Simulation summary

| Compound | System | Functional | Remark | Isotropic hyperfine constant A_iso of ¹¹⁵In [MHz] | ¹¹⁵In HFCC (smallest-magnitude principal component) [MHz] | Principal value of A(¹¹⁵In) with the second-largest magnitude [MHz] | Principal hyperfine parameter A_ii of ¹¹⁵In (largest in magnitude) [MHz] |
|---|---|---|---|---|---|---|---|
| amorphous InGaZnO_x (In/Ga/Zn molar ratio 5/1/6) | In atom (neighbours O at 2.13, 2.13, 2.14, 2.15 and 2.22 Å; nearest metal Ga at 3.10 Å; 2.49 Å from the defect) at an O vacancy with one H 4.0 Å away (charge 0; as H on metal; the missing O was bonded to 4 Zn; the metals nearest to the vacant site are Zn at 1.7 Å, Zn at 1.9 Å, Zn at 2.0 Å, In at 2.5 Å and Zn at 3.2 Å) | HSE06 on r2SCAN geometries | not checked against measurements; a learned potential made the glass; it may ionize in a larger cell; this method's Ga and In couplings were 30 to 70% too small in two measured radicals; the isotropic part lacks core polarization; this form is never the stable one in HSE06 | 148 | 143 | 143 | 160 |
| InGaZnO₄ (amorphous, quench rate = 3 K/ps) | In atom (neighbours O at 2.07, 2.16, 2.23 and 2.24 Å; nearest metal In at 3.17 Å; 1.92 Å from the defect) with the most spin in its sphere at an O vacancy holding one H (charge 0; as H on metal; the missing O was bonded to 2 In and 1 Zn; nearest metals In at 1.9 Å, In at 2.1 Å, Zn at 2.1 Å, Ga at 3.3 Å and Zn at 3.4 Å) | HSE06 on r2SCAN geometries | not checked against measurements; a learned potential made the glass; it may ionize in a larger cell; this method's Ga and In couplings were 30 to 70% too small in two measured radicals; the isotropic part lacks core polarization; this form is never the stable one in HSE06 | 3793 | 3732 | 3739 | 3908 |
| amorphous InGaZnO_x (In/Ga/Zn molar ratio 1/2/1) | In atom (neighbours O at 2.09, 2.14, 2.14 and 2.14 Å; nearest metal Ga at 3.13 Å; 1.73 Å from the defect) with the most spin in its sphere at an O vacancy with one H 3.7 Å away (charge 0; as H on metal; the missing O was bonded to 1 In and 2 Ga; the metals nearest to the vacant site are In at 1.7 Å, Ga at 1.8 Å, In at 2.7 Å, Ga at 2.8 Å and Ga at 3.2 Å) | r2SCAN | not checked against measurements; a learned potential made the glass; it may ionize in a larger cell; this method's Ga and In couplings were 30 to 70% too small in two measured radicals; the isotropic part lacks core polarization; this form is never the stable one in HSE06 | 2163 | 2106 | 2108 | 2277 |
| amorphous InGaZnO_x (In/Ga/Zn molar ratio 4/1/1) | In atom (neighbours O at 2.12, 2.15, 2.17, 2.26 and 2.30 Å; nearest metal Ga at 3.23 Å; 1.9 Å from the defect) at an O vacancy with one H 2.0 Å away (charge 0; as H on metal; the missing O was bonded to 3 In and 1 Zn; the metals nearest to the vacant site are In at 1.9 Å, Ga at 1.9 Å, In at 2.5 Å, In at 3.0 Å and Zn at 3.0 Å) | LAK on r2SCAN geometries | not checked against measurements; a learned potential made the glass; the structure isn't a minimum in HSE06; it may ionize in a larger cell; the isotropic part lacks core polarization; this form is never the stable one in HSE06 | 1150 | 1095 | 1100 | 1256 |
| amorphous In-Ga-Zn oxide (In:Ga:Zn = 1:3:6) | In atom (neighbours O at 2.06, 2.12, 2.14, 2.21 and 2.28 Å; nearest metal Ga at 3.01 Å; 2.59 Å from the defect) at an O vacancy holding one H (charge 0; as H on metal; the missing O was bonded to 3 In and 1 Zn; nearest metals Zn at 2.3 Å, In at 2.3 Å, In at 2.3 Å, In at 2.6 Å and In at 3.0 Å) | LAK on r2SCAN geometries | not checked against measurements; a learned potential made the glass; it may ionize in a larger cell; the isotropic part lacks core polarization; this form is never the stable one in HSE06 | 357 | 352 | 354 | 366 |
| amorphous InGaZnO_x (In/Ga/Zn molar ratio 3/1/1) | In atom (neighbours O at 2.05, 2.12, 2.18 and 2.19 Å; H at 1.72 Å; nearest metal In at 3.02 Å; 1.72 Å from the defect) at an O vacancy with one H 2.4 Å away (charge 0; as H on metal; the missing O was bonded to 3 In and 1 Ga; the metals nearest to the vacant site are Ga at 1.6 Å, In at 2.3 Å, In at 2.5 Å, In at 3.6 Å and Ga at 3.8 Å) | LAK on r2SCAN geometries | not checked against measurements; a learned potential made the glass; it may ionize in a larger cell; the isotropic part lacks core polarization; this form is never the stable one in HSE06 | -161 | -146 | -166 | -170 |
| amorphous InGaZnO_x (In/Ga/Zn molar ratio 4/2/3) | In atom (neighbours O at 2.03, 2.06 and 2.10 Å; nearest metal Zn at 2.70 Å; 3.54 Å from the defect) with the most spin in its sphere at an O vacancy holding one H (charge 0; as H on metal; the missing O was bonded to 2 In and 1 Zn; nearest metals Zn at 1.8 Å, In at 1.8 Å, In at 3.3 Å, Ga at 3.5 Å and In at 3.5 Å) | LAK on r2SCAN geometries | not checked against measurements; a learned potential made the glass; it may ionize in a larger cell; the isotropic part lacks core polarization; this form is never the stable one in HSE06 | 4918 | 4821 | 4822 | 5111 |
| amorphous In-Ga-Zn oxide (In:Ga:Zn = 2:1:3) | In atom (neighbours O at 2.06, 2.09, 2.16, 2.16 and 2.19 Å; nearest metal Zn at 2.99 Å; 4.42 Å from the defect) at an O vacancy with one H 3.0 Å away (charge 0; as H on metal; the missing O was bonded to 2 In and 2 Zn; the metals nearest to the vacant site are In at 1.8 Å, Zn at 2.1 Å, Zn at 2.1 Å, Zn at 2.5 Å and Zn at 3.4 Å) | HSE06 on r2SCAN geometries | not checked against measurements; a learned potential made the glass; the structure isn't a minimum in HSE06; this method's Ga and In couplings were 30 to 70% too small in two measured radicals; the isotropic part lacks core polarization; this form is never the stable one in HSE06 | 80.3 | 77.4 | 77.9 | 85.5 |
| amorphous InGaZnO_x (In/Ga/Zn molar ratio 3/2/1) | In atom (neighbours O at 2.10, 2.13, 2.17, 2.21, 2.24 and 2.53 Å; nearest metal Ga at 3.02 Å; 5.0 Å from the defect) at an O vacancy with one H 3.4 Å away (charge 0; as H on metal; the missing O was bonded to 2 In and 2 Ga; the metals nearest to the vacant site are Ga at 1.9 Å, In at 2.0 Å, Zn at 2.2 Å, Ga at 2.9 Å and Zn at 3.7 Å) | LAK on r2SCAN geometries | not checked against measurements; a learned potential made the glass; the isotropic part lacks core polarization; this form is never the stable one in HSE06 | 74.8 | 73.2 | 73.4 | 77.9 |
| amorphous InGaZnO_x (In/Ga/Zn molar ratio 10/1/1) | In atom (neighbours O at 2.06, 2.10, 2.12, 2.15, 2.21 and 2.55 Å; nearest metal Zn at 2.92 Å; 7.58 Å from the defect) at an O vacancy holding one H (charge 0; as H on metal; the missing O was bonded to 3 In and 1 Ga; nearest metals Ga at 1.8 Å, In at 2.3 Å, In at 2.5 Å, In at 2.8 Å and In at 3.5 Å) | HSE06 on r2SCAN geometries | not checked against measurements; a learned potential made the glass; it may ionize in a larger cell; this method's Ga and In couplings were 30 to 70% too small in two measured radicals; the isotropic part lacks core polarization; this form is never the stable one in HSE06 | 40.9 | 40.2 | 40.3 | 42.2 |
| amorphous InGaZnO_x (In/Ga/Zn molar ratio 1/1/2) | In atom (neighbours O at 2.14, 2.16, 2.19, 2.24 and 2.46 Å; H at 1.87 Å; nearest metal Zn at 2.97 Å; 1.87 Å from the defect) at an O vacancy holding one H (charge 0; as H on metal; the missing O was bonded to 3 In and 1 Zn; nearest metals Zn at 1.9 Å, In at 2.0 Å, In at 2.3 Å, In at 2.6 Å and Zn at 3.7 Å) | r2SCAN | not checked against measurements; a learned potential made the glass; it may ionize in a larger cell; this method's Ga and In couplings were 30 to 70% too small in two measured radicals; the isotropic part lacks core polarization; this form is never the stable one in HSE06 | 1050 | 1019 | 1021 | 1110 |
| In-Ga-O in the amorphous phase (In:Ga at. ratio 2:1) | In atom (neighbours O at 2.05, 2.07, 2.25, 2.33, 2.42 and 2.45 Å; nearest metal Ga at 3.09 Å; 3.94 Å from the defect) at an O vacancy (charge +1; the missing O was bonded to 2 In and 1 Ga; nearest metals Ga at 1.8 Å, In at 2.1 Å, In at 2.3 Å, In at 3.2 Å and Ga at 3.3 Å) | LAK on r2SCAN geometries | not checked against measurements; a learned potential made the glass; the structure isn't a minimum in HSE06; it may ionize in a larger cell; the isotropic part lacks core polarization; this form is never the stable one in HSE06 | 128 | 128 | 128 | 129 |
| amorphous In-Ga-Zn oxide (In:Ga:Zn = 2:1:1) | In atom (neighbours O at 2.06 and 2.10 Å; H at 2.04 Å; nearest metal Zn at 3.03 Å; 2.04 Å from the defect) with the most spin in its sphere at an O vacancy holding one H (charge 0; as H on metal; the missing O was bonded to 1 In, 1 Ga and 1 Zn; nearest metals Ga at 1.7 Å, Zn at 1.9 Å, In at 2.5 Å, In at 3.7 Å and In at 3.9 Å) | r2SCAN | not checked against measurements; a learned potential made the glass; it may ionize in a larger cell; this method's Ga and In couplings were 30 to 70% too small in two measured radicals; the isotropic part lacks core polarization; this form is never the stable one in HSE06 | 7224 | 7139 | 7140 | 7392 |
| In-Ga-O in the amorphous phase (In:Ga at. ratio 1:5) | In atom (neighbours O at 2.05, 2.07, 2.10, 2.16 and 2.18 Å; nearest metal Ga at 2.99 Å; 4.82 Å from the defect) at an O vacancy (charge +1; the missing O was bonded to 3 Ga; nearest metals Ga at 1.9 Å, Ga at 2.0 Å, Ga at 2.4 Å, Ga at 2.9 Å and In at 3.7 Å) | LAK on r2SCAN geometries | not checked against measurements; a learned potential made the glass; the isotropic part lacks core polarization; this form is never the stable one in HSE06 | 43.9 | 41.1 | 41.6 | 49.0 |
| amorphous InGaZnO_x (In/Ga/Zn molar ratio 2/3/1) | In atom (neighbours O at 2.07, 2.09, 2.09, 2.16 and 2.59 Å; nearest metal Ga at 3.04 Å; 1.97 Å from the defect) at an O vacancy (charge +1; the missing O was bonded to 1 In and 2 Ga; nearest metals Ga at 1.8 Å, In at 2.0 Å, Ga at 2.2 Å, Zn at 3.0 Å and In at 3.2 Å) | r2SCAN | not checked against measurements; a learned potential made the glass; this method's Ga and In couplings were 30 to 70% too small in two measured radicals; the isotropic part lacks core polarization; this form is never the stable one in HSE06 | 773 | 726 | 735 | 860 |